First-principles data

[HSE] Cs₄V₂O₃(SO₄)₄ [P1̄]: computed band gap = 3.40 eV
[r²SCAN] TlUSbO₆ [Imma]: volume = 17.4 Å³ per atom
[r²SCAN] Hf₂ZrNi₂AuZn₃ [Amm2]: states at the Fermi level = 0.56 per eV per atom
[r2SCAN+rVV10] C13H18N2OS [Cc]: mean Bader basin volume (C) = 9.2 Å³, mean Bader basin volume (H) = 6.4 Å³, mean Bader basin volume (O) = 14.9 Å³, mean Bader basin volume (N) = 12.3 Å³, mean Bader basin volume (S) = 28.1 Å³